Computed values

According to AM05, Ti$_{4}$C$_{5}$ (titanium carbide) in I4/m, no. 87 has a mean density of states in a window of roughly ±0.2 eV centred on E$_{F}$ of 0.374 states/eV per atom.

At the r²SCAN+SOC level, TiMoSi$_{4}$ (titanium molybdenum silicide) in F222, no. 22 shows a mean density of states in a window of roughly ±0.2 eV centred on E$_{F}$ of 0.301 states/eV per atom.

At the BEEF-vdW level, YNi$_{2}$Si$_{2}$ (yttrium nickel silicide) in I4/mmm, no. 139 shows a mean density of states in a window of roughly ±0.2 eV centred on E$_{F}$ of 0.625 states/eV per atom.

According to HSE06, ordered IrIn$_{0.5}$Ga$_{0.5}$ in P4/mmm, no. 123 has a mean density of states in a window of roughly ±0.2 eV centred on E$_{F}$ of 0.257 states/eV per atom and a ⟨v$_{F}$⟩ of 9.032 10⁵ m/s.

At the PBEsol level, intermetallic AgNiIn$_{2}$Bi$_{2}$ in F222, no. 22 shows a mean density of states in a window of roughly ±0.2 eV centred on E$_{F}$ of 0.458 states/eV per atom.

At the r2SCAN level, VW$_{3}$CN in Imm2, no. 44 (+1.5% (010) biaxial strain) shows a mean density of states in a window of roughly ±0.2 eV centred on E$_{F}$ of 0.385 states/eV per atom, a strain energy of 11.90 meV/atom and an average in-plane stress (σ$_{xx}$ + σ$_{yy}$)/2 (tensile > 0) of 10.50 GPa.

At the r²SCAN+D3(BJ) level, Hg$_{4}$OTe$_{3}$ in P3m1, no. 156 shows a mean density of states in a window of roughly ±0.2 eV centred on E$_{F}$ of 0.122 states/eV per atom.

According to LAK, Mg4RhAg in P4/mmm (at 4.5 GPa) has a mean density of states in a window of roughly ±0.2 eV centred on E$_{F}$ of 0.267 states/eV per atom.

At the LAK level, intermetallic Y$_{2}$Ir$_{2}$Cu in Immm, no. 71 shows a mean density of states in a window of roughly ±0.2 eV centred on E$_{F}$ of 0.552 states/eV per atom.

According to HSE06, Pt$_{3}$Sb (platinum antimonide) in P6$_{3}$/mmc, no. 194 (with the lattice vectors of Rh$_{3}$Sb) has a mean density of states in a window of roughly ±0.2 eV centred on E$_{F}$ of 0.475 states/eV per atom.

According to HSE06, PdAu2In in I-4m2 has a mean density of states in a window of roughly ±0.2 eV centred on E$_{F}$ of 0.311 states/eV per atom, a ⟨v$_{F}$⟩ of 11.50 10⁵ m/s, a Voigt–Reuss–Hill shear modulus of 23.49 GPa, an E$_{Hill}$ of 66.66 GPa, a ΔE (vs. P4/mmm phase) of 4.72 meV/atom and a ν$_{H}$ of 0.419.

At the PBEsol level, CaCu$_{2}$P$_{2}$ (calcium copper phosphide) in P$\bar{3}$m1, no. 164 shows a mean density of states in a window of roughly ±0.2 eV centred on E$_{F}$ of 0.690 states/eV per atom.

At the HSE06 level, ZnCo2In in P4/mmm shows a mean density of states in a window of roughly ±0.2 eV centred on E$_{F}$ of 0.294 states/eV per atom, a ⟨v$_{F}$⟩ of 7.030 10⁵ m/s, a Voigt–Reuss–Hill shear modulus of 91.94 GPa, an E$_{Hill}$ of 231.6 GPa, a ν$_{H}$ of 0.260 and a longitudinal sound velocity v$_{l}$ (polycrystalline) of 5.481 km s⁻¹.

At the LDA level, intermetallic TiPdCuIn in F$\bar{4}$3m, no. 216 shows a mean density of states in a window of roughly ±0.2 eV centred on E$_{F}$ of 0.486 states/eV per atom and a ⟨v$_{F}$⟩ of 3.355 10⁵ m/s.

At the HSE06 level, La$_{3}$ScO (lanthanum scandium oxide) in Pm$\bar{3}$m, no. 221 shows a mean density of states in a window of roughly ±0.2 eV centred on E$_{F}$ of 0.752 states/eV per atom, a Voigt–Reuss–Hill shear modulus of 31.41 GPa, an E$_{Hill}$ of 79.69 GPa, an elastic tensor component C$_{11}$ of 90.56 GPa, an elastic tensor component C$_{12}$ of 40.88 GPa and an elastic tensor component C$_{44}$ of 36.74 GPa.

At the TM level, C$_{2}$GeSi$_{2}$ in R$\bar{3}$m, no. 166 shows a mean density of states in a window of roughly ±0.2 eV centred on E$_{F}$ of 0.190 states/eV per atom.

According to TM, intermetallic HfAg$_{2}$ in P4/nmm, no. 129 (external pressure of 2.5 GPa) (remark: doubtful) has a mean density of states in a window of roughly ±0.2 eV centred on E$_{F}$ of 0.348 states/eV per atom.

At the OFR2 level, Sc$_{3}$C$_{2}$ (scandium carbide) in P$\bar{3}$m1, no. 164 shows a mean density of states in a window of roughly ±0.2 eV centred on E$_{F}$ of 0.461 states/eV per atom.

At the r2SCAN level, ordered GaAs$_{0.4}$Sb$_{0.6}$ in R$\bar{3}$m, no. 166 (with the lattice vectors of In$_{5}$As$_{2}$Sb$_{3}$) (remark: doubtful: this method may have relaxed the cell to another structure than the given one) shows a mean density of states in a window of roughly ±0.2 eV centred on E$_{F}$ of 0.504 states/eV per atom.

At the r2SCAN level, intermetallic La$_{2}$RhAu in R3m, no. 160 shows a mean density of states in a window of roughly ±0.2 eV centred on E$_{F}$ of 0.554 states/eV per atom, a ⟨v$_{F}$⟩ of 3.277 10⁵ m/s, a direction-averaged ω$_{p}$ of 2.534 eV, a Drude ħω_p (ab-plane component) of 2.592 eV, a Drude plasma energy ħω_p along the c axis of 2.416 eV and an orientationally averaged ρλ figure of merit of 30.50 10⁻¹⁶ Ω m².

At the HSE06 level, YHfZn2 in P4/mmm shows a mean density of states in a window of roughly ±0.2 eV centred on E$_{F}$ of 0.473 states/eV per atom and a ⟨v$_{F}$⟩ of 3.448 10⁵ m/s.

According to HISS, Hf2ZrGa3 in Cmmm (+1.5% biaxial strain in the (001) plane) has a mean density of states in a window of roughly ±0.2 eV centred on E$_{F}$ of 0.510 states/eV per atom, a strain energy of 5.609 meV/atom and an average in-plane stress (σ$_{xx}$ + σ$_{yy}$)/2 (tensile > 0) of 3.018 GPa.

At the MS2 level, intermetallic VNb$_{3}$ in P4/mmm, no. 123 shows a mean density of states in a window of roughly ±0.2 eV centred on E$_{F}$ of 1.705 states/eV per atom and a ⟨v$_{F}$⟩ of 3.994 10⁵ m/s.

According to PBEsol, intermetallic TaVGa in Imma, no. 74 (+1% (100) biaxial strain) has a mean density of states in a window of roughly ±0.2 eV centred on E$_{F}$ of 0.753 states/eV per atom, a strain energy of 2.975 meV/atom and an average in-plane stress (σ$_{xx}$ + σ$_{yy}$)/2 (tensile > 0) of 3.229 GPa.